Compound; System; Functional; Remark; Result
amorphous SiO2 surface with an OH density of 4.1 nm⁻²; "reaction O-H* + Ru(PhEt)(Et-chd) → O-Ru(PhEt)(Et-chd·H)* (Ru(PhEt)(Et-chd) = (1-ethyl-1,4-cyclohexadiene)(ethylbenzene)ruthenium) at a full inhibitor layer of trimethoxy(propyl)silane (bound by Si(nPr)(OMe)3 + H* → SiC5H13O2* + CH4O; 2.8 per nm²), 10 Pa gas pressure, 1.45 nm² cell"; transition-state theory on HSE06-D3(BJ)//r²SCAN+rVV10; "not checked against measurements; a structure isn't fully relaxed; crowded by its periodic images; from a constrained structure, not a true saddle; one patch of a glass that a learned potential made; the slab has a lower form; with estimated vibrations"; log10 of the rate constant from the adsorbed state in s⁻¹ at 250 °C -48.4
bare TiN(100); "reaction [C6H6N]* + MoO2Cl2 → Cl* + [C6H6N]MoO2Cl at a full inhibitor layer of aniline (bound by aniline → C6H6N* + ½ H2; 4.5 per nm²), 1.78 nm² cell, gas at 10 Pa"; transition-state theory on rev-vdW-DF2//r²SCAN+rVV10; "not checked against measurements; from a constrained structure, not a true saddle; its electronic state is in doubt; the top may be a constrained point on the way into the layer; with estimated vibrations"; log10 of the rate constant from the adsorbed state in s⁻¹ at 400 °C -0.9
amorphous Si3N4 with 4.3×10¹⁴ cm⁻² NH2 and 4.3×10¹⁴ cm⁻² NH; reaction N-H* + MoCp2H2 → N-MoH(C5H5)2* + H2 (MoCp2H2 = bis(cyclopentadienyl)dihydridomolybdenum), 10 Pa gas pressure, 1.16 nm² cell; transition-state theory on ωB97M-V//r²SCAN+rVV10; "r2SCAN+rVV10 missed its lab check on sticking probabilities; its edge-sharing tetrahedra may be unusually reactive; one patch of a glass that a learned potential made; the slab has a lower form; with estimated vibrations"; log10 of the rate constant from the adsorbed state in s⁻¹ at 250 °C -15.8
amorphous HfO2 surface with an OH density of 6.7 nm⁻²; "reaction [C6H6N]* + HfCl4 → Cl* + [C6H6N]HfCl3 at a full inhibitor layer of aniline (bound by aniline + OH* → C6H6N* + H2O; 4.2 per nm²), 10 Pa gas pressure, 1.19 nm² cell"; transition-state theory on optB88-vdW//r²SCAN+rVV10; "not checked against measurements; from a constrained structure, not a true saddle; one patch of a glass that a learned potential made; with estimated vibrations"; log10 of the rate constant from the adsorbed state in s⁻¹ at 250 °C 1.4